DFT results

* bare tetragonal SrTiO3(001), TiO2-ended, ordered monolayer of the amine C10H6F17N (R-NH2 → RNH2*, R = 1H,1H,2H,2H-perfluorodecyl), packing density 3.3 molecules/nm², 1 per supercell: BEEF-vdW on rev-vdW-DF2 geometries (remark: not checked against measurements) reaction energy per molecule (from the uncoated surface and the gas, negative if favourable) -1.66 eV
* perovskite phase of KTaO3, (111)-oriented film, +2% biaxial strain, Cm, apc ≤ bpc ≤ cpc: DFT (LDA) (remark: the same calculation in r2SCAN+rVV10 missed its lab check; functionals disagree on how polar it is; the cell is polar, so this may be a frozen ferroelectric's response; r2SCAN+rVV10 missed a lab check of how strain shifts anatase's soft mode; the soft mode is very sensitive to the pseudopotentials) soft-mode frequency along a 34 cm-1, soft-mode frequency along b 34 cm-1, soft-mode frequency along c 34 cm-1, soft-mode share of the ionic permittivity along a 0.31, soft-mode share of the ionic permittivity along b 0.31, soft-mode share of the ionic permittivity along c 0.86
* an extra W atom in organosilicate glass (SiCOH) with two methyl groups to three Si, charge +1, mean over cells: DFT (r2SCAN) (remark: the glass is a bond-switching model; a saddle is unconfirmed) Bader charge of W (at the transition state of migration) 1.44 e, net spin moment (at the transition state of migration) 2 μB, distance from W to its nearest atom (at the transition state of migration) 1.67 Å, strain energy of the glass (at the transition state of migration) 7.18 eV
* Sr,W-codoped polar orthorhombic HfO2 (Pca2₁) with 3.12% Sr and 3.12% W on the cation sites, at zero stress, one Hf30SrWO64 SQS realization, spatially uniform switching, roles of polar and spacer layers exchanged: r²SCAN+rVV10 (remark: this method missed its lab check; another path to the same state is lower; real films switch at far lower fields) intrinsic coercive field from the path's steepest slope (forward) 11.4 MV/cm, intrinsic coercive field from the path's steepest slope (backward) 12.8 MV/cm
* non-crystalline In–Ga–Zn oxide with [In]:[Ga]:[Zn] = 1:4:1, Ga atom (bonded to 4 O; 2.64 Å from the defect) at an O vacancy (charge +2; the missing O was bonded to 2 Ga and 1 Zn; nearest metals Ga at 2.3 Å, Zn at 2.4 Å, Ga at 2.6 Å, Ga at 3.5 Å and Ga at 3.6 Å): DFT (r2SCAN) (remark: not checked against measurements; a learned potential made the glass; without the cell's charged background, about 0.2 eV higher per unit of positive charge; with the core hole its sign may differ) initial-state Ga 1s binding-energy shift (relative to its element's mean in the defect-free film) 0.02 eV, initial-state Ga 1s binding-energy shift (relative to the same atom without the defect) 0.53 eV
* non-crystalline In-Ga oxide of metal composition In:Ga = 1:1, O atom (bonded to 3 In and 1 Ga; to 2 In and 1 Ga without the defect; 3.05 Å from the defect) at an O vacancy with one H 3.4 Å away (charge -1; as H on metal; the missing O was bonded to 3 In and 1 Ga; the metals nearest to the vacant site are In at 1.5 Å, In at 2.0 Å, Ga at 2.2 Å, In at 3.3 Å and Ga at 3.6 Å): LAK on r²SCAN geometries (remark: such values missed their lab check; a learned potential made the glass; metals trap two of the electrons, and in HSE06 such forms are almost never as stable as charge +1) quadrupole coupling C_Q of ¹⁷O -1.97 MHz
* a-InGaZnO4 (cooling rate 3 K/ps), O atom (bonded to 2 In and 1 Zn; to 2 In and 2 Zn without the defect; 3.69 Å from the defect) at an O vacancy with one H 3.6 Å away (charge -1; as H on metal; the missing O was bonded to 2 In and 1 Zn; the metals nearest to the vacant site are Zn at 1.4 Å, Ga at 1.5 Å, In at 2.4 Å, Zn at 2.9 Å and Zn at 3.5 Å): LAK on r²SCAN geometries (remark: such values missed their lab check; a learned potential made the glass; metals trap two of the electrons, and in HSE06 such forms are almost never as stable as charge +1; the sign means little, as η is near 1) quadrupole coupling C_Q of ¹⁷O -2.84 MHz
* non-crystalline In–Ga–Zn oxide with [In]:[Ga]:[Zn] = 2:1:1, O atom (bonded to 1 In, 1 Ga and 2 Zn; 2.85 Å from the defect) at an O vacancy holding one H (charge +1; as H on metal; the missing O was bonded to 3 In and 1 Zn; nearest metals In at 2.0 Å, Zn at 2.0 Å, In at 2.3 Å, In at 2.4 Å and Ga at 3.2 Å): DFT (r2SCAN) (remark: not checked against measurements; a learned potential made the glass; without the cell's charged background, about 0.2 eV higher per unit of positive charge; with the core hole its sign may differ) initial-state O 1s binding-energy shift (relative to its element's mean in the defect-free film) 0.31 eV, initial-state O 1s binding-energy shift (relative to the same atom without the defect) 0.27 eV
* Sc_i in amorphous La2O3, EF = (E_VBM + E_CBM)/2: HSE06 on r²SCAN geometries (remark: not checked against measurements; a learned potential made the glass; this method may prefer other sites) most stable charge state 3 e
* SiH4* dissociation to SiH3* + H* on F/Rh(111) with 11.9 F atoms/nm², surface cell area 1.01 nm²: optB88-vdW//rev-vdW-DF2 (remark: not checked against measurements; it may split as it lands; an adsorbed state may be short-lived) reaction energy (each species adsorbed separately) 0.71 eV
* adsorbed Au monomer on the half-monolayer (2×1) phase of O on Mo(110) (O in threefold hollow sites), adsorbed without reacting with the surface: DFT-PBEsol (remark: the same calculation in r2SCAN+rVV10 missed its lab check) binding energy against the free atom (positive if bound) 3.24 eV
* non-crystalline In–Ga–Zn oxide with [In]:[Ga]:[Zn] = 10:1:1, O atom (bonded to 3 In; 2.90 Å from the defect) at an O vacancy holding one H (charge -1; as H on metal; the missing O was bonded to 4 In; nearest metals In at 2.0 Å, In at 2.4 Å, Zn at 2.6 Å, In at 2.8 Å and In at 2.8 Å): DFT (r2SCAN) (remark: such values missed their lab check; a learned potential made the glass; it may ionize in a larger cell; metals trap two of the electrons, and in HSE06 such forms are almost never as stable as charge +1; includes a lasting rearrangement of the glass) quadrupole coupling C_Q of ¹⁷O 4.80 MHz, field-gradient asymmetry η 0.05
* reaction Ni(tmeda)Cl2* → Ni(CH3N(CH2)CH2CH2N(CH3)CH3)Cl2* + H* on Al/Ni-terminated NiAl(110) precovered with 7.3 CH3 per nm², 1.64 nm² cell, tmeda: tetramethylethylenediamine: rev-vdW-DF2 (remark: this method missed its lab check on clean surfaces' barriers; any barrier to entering the layer is left out; further bonds break past the saddle) energy of the transition state relative to the gas-phase reactant 0.17 eV
* SiCl2 adsorbed on Si-terminated HfSi(210) (axes b < c < a): r²SCAN+rVV10//rev-vdW-DF2 (remark: the same calculation in rev-vdW-DF2 missed its lab check) adsorption energy (negative if bound) -2.86 eV, formation energy (against HCl(g), SiH4(g) and H2(g)) -2.77 eV
* CuAu-type InGaAs2, Sb dopant on a Ga site (Sb(Ga)), chemically ordered alloy, most stable configuration at every charge state: hybrid DFT (HSE06) (remark: a charge isn't stable at this strain; not checked against measurements) transition level above the valence band top at +2% biaxial strain in the (001) plane (+2/+1) 0.504 eV
* luzonite-type Ga3AlAs4, B dopant on an As site (B(As)), atomically ordered alloy: DFT (r2SCAN) Bader charge of the B atom (defect charge -1) -1.11 e, Bader charge of the B atom (defect charge -2) -1.26 e